Relaxed structures from a DFT study of SiI adsorbed on Si-terminated Mo3Si(110) precovered with 17.7 Si per nm²

They can include metastable forms and reference structures, such as a clean host or a free molecule. Learned potentials proposed many of the starting structures, and made any amorphous part.

A slab (IMo48Si49), relaxed in rev-vdW-DF2 with the first 32 atoms held:
98
Lattice="11.9807 0 0 -3.9936 11.2955 0 0 0 25" pbc="T T F"
Si 5.99 0 6
Si 9.984 1.412 6
Si 1.997 2.824 6
Si 5.99 4.236 6
Si -1.997 5.648 6
Si 1.997 7.06 6
Si 5.99 8.472 6
Si -1.997 9.884 6
Mo 0.499 0.706 6.865
Mo 3.494 0.706 6.865
Mo -0.499 3.53 6.865
Mo 8.486 3.53 6.865
Mo 4.493 6.354 6.865
Mo 7.488 6.354 6.865
Mo 0.499 9.178 6.865
Mo 3.494 9.178 6.865
Mo 7.987 0.706 7.729
Mo 5.99 2.118 7.729
Mo 3.994 3.53 7.729
Mo 1.997 4.942 7.729
Mo 0 6.354 7.729
Mo -1.997 7.766 7.729
Mo 7.987 9.178 7.729
Mo 5.99 10.589 7.729
Mo 1.498 2.118 8.594
Mo 10.483 2.118 8.594
Mo 6.489 4.942 8.594
Mo 9.485 4.942 8.594
Mo 2.496 7.766 8.594
Mo 5.491 7.766 8.594
Mo -1.498 10.589 8.594
Mo 1.498 10.589 8.594
Si 0.02 0.014 9.442
Si -0.008 4.232 9.444
Si 3.972 1.393 9.464
Si 7.999 2.847 9.456
Si 3.998 5.658 9.457
Si 7.991 7.047 9.465
Si 0.008 8.491 9.463
Si 3.981 9.868 9.466
Mo 9.453 0.665 10.291
Mo 6.516 0.759 10.28
Mo 5.452 3.464 10.274
Mo 2.53 3.57 10.309
Mo 1.462 6.298 10.295
Mo -1.45 6.42 10.308
Mo -2.512 9.134 10.321
Mo 6.525 9.214 10.289
Mo 1.998 0.701 11.196
Mo 0.029 2.145 11.151
Mo 10.014 3.523 11.171
Mo 8.008 4.935 11.198
Mo 5.998 6.341 11.164
Mo 3.986 7.753 11.194
Mo 1.971 9.17 11.18
Mo -0.001 10.604 11.214
Mo 4.474 10.452 12.142
Mo 7.603 10.705 12.059
Mo 4.414 2.084 12.236
Mo 7.586 2.166 12.16
Mo 0.492 4.843 12.188
Mo 3.538 5.025 12.159
Mo 8.422 7.746 12.179
Mo -0.477 7.832 12.208
Si 5.922 4.111 12.648
Si -1.917 5.711 12.646
Si 6.127 0.116 12.701
Si 9.955 1.229 12.731
Si 1.891 6.998 12.678
Si 6.093 8.583 12.682
Si 2.012 2.864 12.761
Si -2.044 9.787 12.8
Si 7.238 5.964 13.505
Si 0.703 9.66 13.543
Si 3.267 0.432 13.638
Si 0.435 1.139 13.638
Si -0.967 3.203 13.596
Si 4.788 6.614 13.555
Si 3.123 8.975 13.577
Si 8.624 3.835 13.71
Si 2.13 5.227 14.346
Si 8.206 0.608 14.383
Si 6.052 2.007 14.358
Si 3.925 3.593 14.432
Si 7.945 9.705 14.428
Si 5.504 9.882 14.645
Si -1.43 6.507 14.777
Si 6.173 4.341 15.146
Si 8.323 7.425 15.056
Si 0.068 4.521 15.194
Si 1.748 2.476 15.31
Si 2.161 7.463 15.279
Si -0.177 8.383 15.3
Si 2.014 11.065 15.295
Si -1.789 10.422 15.36
Si 4.516 7.858 15.599
Si 6.41 6.482 16.261
I 6.847 6.391 18.724

A slab (IMo48Si49), relaxed in rev-vdW-DF2 with the first 32 atoms held:
98
Lattice="11.9807 0 0 -3.9936 11.2955 0 0 0 25" pbc="T T F"
Si 5.99 0 6
Si 9.984 1.412 6
Si 1.997 2.824 6
Si 5.99 4.236 6
Si -1.997 5.648 6
Si 1.997 7.06 6
Si 5.99 8.472 6
Si -1.997 9.884 6
Mo 0.499 0.706 6.865
Mo 3.494 0.706 6.865
Mo -0.499 3.53 6.865
Mo 8.486 3.53 6.865
Mo 4.493 6.354 6.865
Mo 7.488 6.354 6.865
Mo 0.499 9.178 6.865
Mo 3.494 9.178 6.865
Mo 7.987 0.706 7.729
Mo 5.99 2.118 7.729
Mo 3.994 3.53 7.729
Mo 1.997 4.942 7.729
Mo 0 6.354 7.729
Mo -1.997 7.766 7.729
Mo 7.987 9.178 7.729
Mo 5.99 10.589 7.729
Mo 1.498 2.118 8.594
Mo 10.483 2.118 8.594
Mo 6.489 4.942 8.594
Mo 9.485 4.942 8.594
Mo 2.496 7.766 8.594
Mo 5.491 7.766 8.594
Mo -1.498 10.589 8.594
Mo 1.498 10.589 8.594
Si -0.011 4.232 9.439
Si 3.986 9.858 9.445
Si 0.006 0.008 9.462
Si 3.974 1.39 9.472
Si 7.992 2.845 9.455
Si 4.014 5.648 9.462
Si 7.975 7.045 9.469
Si -0.001 8.491 9.451
Mo 9.445 0.666 10.288
Mo 6.526 0.764 10.281
Mo 5.465 3.475 10.294
Mo 2.537 3.573 10.301
Mo 1.476 6.31 10.285
Mo -1.481 6.418 10.3
Mo -2.559 9.137 10.307
Mo 6.529 9.217 10.312
Mo 9.973 3.536 11.147
Mo 1.984 9.156 11.141
Mo 1.97 0.706 11.218
Mo -0.008 2.13 11.155
Mo 7.983 4.935 11.211
Mo 6.01 6.36 11.214
Mo 3.974 7.723 11.179
Mo -0.01 10.588 11.216
Mo 0.413 4.831 12.068
Mo -0.465 7.801 12.129
Mo 4.443 10.46 12.081
Mo 4.398 2.054 12.187
Mo 3.562 5.041 12.182
Mo 8.405 7.752 12.238
Mo 7.566 2.138 12.262
Mo 7.52 10.708 12.253
Si 6.061 0.101 12.66
Si 9.935 1.324 12.703
Si 2.018 2.977 12.741
Si 5.924 4.119 12.71
Si -1.95 5.777 12.699
Si 1.84 6.91 12.719
Si 6.005 8.54 12.719
Si -1.985 9.764 12.685
Si 3.249 8.861 13.509
Si 0.841 9.466 13.483
Si 3.315 0.387 13.613
Si 0.635 1.161 13.624
Si -0.84 3.222 13.593
Si 7.459 5.823 13.643
Si 8.787 3.732 13.716
Si 5.047 6.436 13.663
Si 8.037 0.536 14.336
Si 5.955 10.491 14.341
Si 5.925 2.236 14.398
Si 3.788 3.487 14.413
Si 8.388 9.564 14.404
Si 2.78 5.771 14.621
Si 0.628 4.75 14.749
Si -1.129 6.358 14.842
Si 5.925 8.207 15.229
Si 1.879 11.199 15.157
Si 8.301 7.362 15.256
Si -0.328 8.519 15.284
Si 1.631 2.589 15.374
Si 6.009 4.483 15.353
Si -1.673 10.539 15.491
Si 3.6 7.792 15.625
Si 1.744 9.115 16.374
I 1.562 9.318 18.853

A slab (IMo48Si49), relaxed in rev-vdW-DF2 with the first 32 atoms held:
98
Lattice="11.9807 0 0 -3.9936 11.2955 0 0 0 25" pbc="T T F"
Si 5.99 0 6
Si 9.984 1.412 6
Si 1.997 2.824 6
Si 5.99 4.236 6
Si -1.997 5.648 6
Si 1.997 7.06 6
Si 5.99 8.472 6
Si -1.997 9.884 6
Mo 0.499 0.706 6.865
Mo 3.494 0.706 6.865
Mo -0.499 3.53 6.865
Mo 8.486 3.53 6.865
Mo 4.493 6.354 6.865
Mo 7.488 6.354 6.865
Mo 0.499 9.178 6.865
Mo 3.494 9.178 6.865
Mo 7.987 0.706 7.729
Mo 5.99 2.118 7.729
Mo 3.994 3.53 7.729
Mo 1.997 4.942 7.729
Mo 0 6.354 7.729
Mo -1.997 7.766 7.729
Mo 7.987 9.178 7.729
Mo 5.99 10.589 7.729
Mo 1.498 2.118 8.594
Mo 10.483 2.118 8.594
Mo 6.489 4.942 8.594
Mo 9.485 4.942 8.594
Mo 2.496 7.766 8.594
Mo 5.491 7.766 8.594
Mo -1.498 10.589 8.594
Mo 1.498 10.589 8.594
Si -0.007 4.239 9.448
Si -0.002 0.006 9.457
Si 3.974 1.39 9.464
Si 8.001 2.84 9.455
Si 4.009 5.663 9.461
Si 7.974 7.041 9.461
Si 0.007 8.486 9.463
Si 3.985 9.859 9.459
Mo 9.45 0.656 10.298
Mo 6.525 0.751 10.283
Mo 5.463 3.473 10.282
Mo 2.54 3.593 10.285
Mo 1.469 6.299 10.304
Mo -1.458 6.402 10.304
Mo -2.536 9.152 10.307
Mo 6.506 9.216 10.31
Mo 0.017 2.153 11.132
Mo 1.967 0.69 11.185
Mo 10.002 3.541 11.181
Mo 7.987 4.914 11.183
Mo 5.987 6.331 11.207
Mo 3.989 7.737 11.208
Mo 2 9.174 11.176
Mo -0.021 10.579 11.197
Mo 8.409 7.659 12.081
Mo 4.423 2.055 12.153
Mo 7.577 2.149 12.198
Mo 0.481 4.862 12.218
Mo 3.55 5.027 12.212
Mo -0.51 7.848 12.159
Mo 4.448 10.465 12.16
Mo 7.531 10.703 12.184
Si 6.072 0.122 12.7
Si 9.959 1.326 12.689
Si 2.061 2.909 12.671
Si 5.923 4.117 12.717
Si -1.896 5.724 12.691
Si 1.847 7.043 12.685
Si 6.112 8.529 12.754
Si -2.129 9.711 12.789
Si 3.209 0.412 13.523
Si 0.493 1.259 13.544
Si 0.785 9.541 13.452
Si -0.97 3.281 13.65
Si 7.304 5.916 13.597
Si 3.27 8.87 13.607
Si 8.627 3.829 13.709
Si 4.832 6.603 13.656
Si 5.947 2.108 14.344
Si 8.236 0.738 14.378
Si 3.885 3.529 14.4
Si 2.172 5.42 14.381
Si 5.916 10.365 14.417
Si 8.149 7.9 14.727
Si -3.601 10.298 14.7
Si -1.754 6.776 14.778
Si 1.676 2.676 15.182
Si 0.11 4.652 15.239
Si 0.018 8.223 15.222
Si 2.068 11.126 15.198
Si 6.061 4.368 15.315
Si 5.784 8.058 15.395
Si 2.395 7.59 15.471
Si -0.27 10.623 15.637
Si 1.666 0.461 16.151
I 0.833 0.344 18.512
